β-Ga2O3 (space group C2/m), C on O's site next to N on O's site, charge -1, at a 3-fold site of O, C1 but nearly Cs symmetry, local vibrational mode: the highest of 2 | r²SCAN (remark: may lie within the host's longitudinal optical band) | fractional contribution of the defect's carbon atom to the kinetic energy of the mode 0.76 | fractional contribution of the defect's nitrogen atom to the kinetic energy of the mode 0.15
amorphous InGaZnO4 (cooled at 3 K/ps), In atom (neighbours O at 2.03, 2.09, 2.20, 2.24 and 2.34 Å; nearest metal Zn at 2.88 Å; 2.65 Å from the defect) at interstitial H (charge +1; as a hydroxyl; nearest metals Zn at 2.5 Å, Zn at 2.6 Å, In at 2.7 Å, Zn at 2.9 Å and Zn at 3.0 Å) | HSE06 on r²SCAN geometries (remark: such values missed their lab check, which had only other elements; a learned potential made the glass) | QCC C_Q for In-115 -339 MHz | EFG tensor asymmetry 0.18
a-Ta<sub>2</sub>O<sub>5</sub> (4.7 OH/nm²), reaction [C2H3O2]* + HfCl4 → Cl* + [C2H3O2]HfCl3* at a full inhibitor layer of acetic acid (bound by AcOH + OH* → C2H3O2* + H2O; 3.9 per nm²), less one molecule per cell,, 1.27 nm² cell | ωB97M-V//r²SCAN+rVV10 (remark: not checked against measurements; from a constrained structure, not a true saddle; one patch of a glass that a learned potential made; the slab has a lower form) | E<sub>TS</sub> − E(separated reactants) -2.01 eV | activation barrier from the adsorbed state 0.23 eV
gaseous Y(EtCp)3⁻, doublet, anion of: tris(ethylcyclopentadienyl)yttrium | ωB97X-D3(BJ) (remark: more diffuse functions might bind the anion more) | ZPVE 11.452 eV
CaPtGe (space group Pnma, orthorhombic), r2SCAN structure, axes b < a < c | r²SCAN + spin-orbit coupling + Boltzmann transport with a constant mean free path (remark: not checked against measurements) | three-axis average of the transverse orbital MR at a field-mean free path product of 100 T nm 2.5 % | three-axis average of the transverse orbital MR at a field-mean free path product of 1000 T nm 45 % | longitudinal orbital MR (three-axis average, field × mean free path = 100 T nm) 0.57 % | longitudinal orbital MR (three-axis average, field × mean free path = 1000 T nm) 13 %
non-crystalline In–Ga–Zn oxide with [In]:[Ga]:[Zn] = 2:1:3, Zn atom (bonded to 4 O; 3.77 Å from the defect) at an O vacancy (charge 0; the missing O was bonded to 2 In, 1 Ga and 1 Zn; nearest metals In at 1.9 Å, In at 2.2 Å, Ga at 2.4 Å, Zn at 3.0 Å and Zn at 3.4 Å) | r²SCAN (remark: such values missed their lab check; a learned potential made the glass; includes a lasting rearrangement of the glass) | electric quadrupole interaction constant C_Q(⁶⁷Zn) -32.8 MHz | EFG tensor asymmetry 0.64
Bi_3/c-TaN(100) (clean surface, distorted cubic substrate), unreacted with the surface | PBEsol (remark: the same calculation in r2SCAN+rVV10 missed its lab check; a soft, vacancy-free slab, unlike the real crystal) | energy of the heaped or upright form less the flat-lying form 1.59 eV
two Sc atoms substituting for Al, paired, at the 180° domain wall on (10-10) in wurtzite AlN, the zigzag inversion boundary IDB*, charge 0, defect at (0.333, 0.667, 0) and (-0.333, 0.333, 0.5) of the non-polar parent's cell, one defect per 93 Å² of wall | r²SCAN+rVV10 (remark: not checked against measurements) | trapping energy of the defect at the domain wall, positive if attractive 0.045 eV | absolute difference in defect energy between the two domains 0.000 eV